amorphous-phase Ta$_2$O$_5$, one H2 molecule | rev-vdW-DF2 on r2SCAN+rVV10 geometries (remark: not checked against measurements; a learned potential made the glass) | median over 5 cells of the minimum solution energy (relative to the free gas, negative if bound) -0.06 eV
the Σ5 (210)[001] symmetric tilt grain boundary in L12 Al3Sc | LAK + Landauer transport (remark: the same calculation in r2SCAN missed its lab check on pure metals' clean boundaries) | specific resistance 1.57 fΩ m² | average electron reflection coefficient 47.4 % | Landauer G/A 0.3022 ×10¹⁵ S/m²
amorphous Ga-Zn-O with Ga:Zn = 1:2, O atom (bonded to 1 Ga and 2 Zn; to 1 Ga and 3 Zn without the defect; 3.86 Å from the defect) at interstitial H (charge -1; as a hydroxyl; nearest metals Zn at 2.5 Å, Zn at 2.7 Å, Zn at 2.8 Å, Ga at 2.9 Å and Ga at 3.0 Å) | DFT-r2SCAN (remark: not checked against measurements; a learned potential made the glass; it may ionize in a larger cell; metals trap two of the electrons, and in HSE06 such forms are almost never as stable as charge +1; without the cell's charged background, about 0.2 eV higher per unit of positive charge; with the core hole its sign may differ) | ΔE$_B$(O 1s, initial state) with respect to the pristine-film O average 0.01 eV | O 1s binding energy shift without final-state effects, relative to the same atom in the absence of the defect -0.34 eV
non-polar orthorhombic (Pbcn) Hf0.5Zr0.5O2 with Sc on 6.25% of the cation sites and compensating vacancies on 1.56% of the O sites, clamped to the polar phase's (001) plane at -3% biaxial strain, in its own lowest orientation, one quasi-random Hf15Zr15Sc2O63 cell | DFT-r2SCAN (remark: not checked against measurements) | shortest cell edge in the pseudocubic setting 4.899 angstrom | intermediate axis length of the pseudocubic unit cell 5.099 angstrom | length of the longest pseudocubic cell edge 5.811 angstrom
H dopant on the O site at the 180° (010) domain wall in orthorhombic Pca2_1 Hf$_{0.5}$Zr$_{0.5}$O$_2$, with the tetragonal pattern reversed and the polar layers in register, which is locally Pbca, cations ordered in planes that alternate along c, charge +1, defect at (0.25, 0.75, 0.25) of the non-polar parent's cell, 3-fold O site, one defect per 53 Å² of wall | LDA on r2SCAN+rVV10 geometries (remark: not checked against measurements; uncorrected for its images' field, which can attract the wall) | defect-to-DW binding energy (positive means attraction) 0.004 eV | abs(ΔE) between the two domains 0.001 eV
bare Mo(110), surface Mo atom (bonded to 10 Mo, and to Cl of the adsorbate; level with the adsorbate-free surface's top heavy atom; one of 6 alike) beside reacted SOCl2 (split into S (on Mo), O (on Mo) and 2 × Cl (on Mo)), coverage 0.89 per nm² | r2SCAN+rVV10 (remark: other products may be lower) | d$_{min}$(Mo–Mo) 2.61 angstrom | max. Mo-Mo bond distance 3.17 angstrom | d(Mo–Cl_ads) 2.56 angstrom
atomic Cl adsorbed on a free sheet of graphene, adsorbate density 0.77 nm^-2 | rev-vdW-DF2//r2SCAN+rVV10 (remark: not checked against measurements) | E$_{ads}$ (negative for stable adsorption) -0.99 eV | adsorption energy referenced to half a gas-phase Cl$_2$ molecule 0.42 eV
CH$_3$C(CH$_3$)N/MoSi$_2$(10$\bar{1}$1) (hexagonal phase, Si termination) | rev-vdW-DF2 | minimum bond length from adsorbed-species nitrogen to surface silicon 1.82 angstrom | minimum bond length from adsorbed-species nitrogen to surface molybdenum 2.23 angstrom | intramolecular C–C bond length of the adsorbed species 1.50 angstrom | C-N bond length of the adsorbed species 1.30 angstrom
zinc-blende GaAs (space group F-43m), As on Ga's site next to interstitial H, charge -1, atom: As with 1 H at 1.57 Å and 4 As at 2.57 to 2.96 Å, part of the defect | DFT-r2SCAN | ground-state Bader charge of As 0.45 e | defect-induced change in the Bader charge on arsenic 1.12 e
dissociative ionization of gaseous AlH$_2$(SH) into AlH(SH) + H⁺ + 2 e⁻ by electron impact | B2GP-PLYP-D3(BJ)//ωB97X-D3(BJ) (remark: not checked against measurements) | thermochemical threshold at 0 K 17.05 eV
gaseous SiCl3N(C(CH3)(NCH(CH3)2))(CH(CH3)2), 10 Pa in 100 Pa of N2 | unimolecular rate theory on CCSD(T)//PBE0-D3(BJ) (remark: the same calculation in ωB97M-V missed its lab check on main-group rates; faster routes may be missing) | log₁₀ of the overall single-step unimolecular decomposition rate (s⁻¹) at 100 °C -19.5 | log₁₀ of the overall single-step unimolecular decomposition rate (s⁻¹) at 200 °C -12.6 | log₁₀ of the overall single-step unimolecular decomposition rate (s⁻¹) at 300 °C -8.0 | log₁₀ of the overall single-step unimolecular decomposition rate (s⁻¹) at 400 °C -4.6 | temperature at which the overall one-step unimolecular dissociation rate reaches 0.01 s⁻¹ 490 °C
NiSi$_2$ (space group No. 225), freestanding (111) thin film (t = 3.11 nm), slab of 30 atomic planes cleaved to leave Si 0.78 Å above the underlying Ni plane on each face, conduction along [1$\bar{2}$1] at 300 K | DFT-r2SCAN (remark: not checked against measurements) | conductance per unit width in the ballistic limit (Fermi energy shifted by -0.2 eV) 16.1 G₀/nm | conductance per unit width in the ballistic limit (Fermi energy shifted by -0.1 eV) 17.7 G₀/nm | conductance per unit width in the ballistic limit (Fermi energy shifted by +0.1 eV) 19.5 G₀/nm | conductance per unit width in the ballistic limit (Fermi energy shifted by +0.2 eV) 20.8 G₀/nm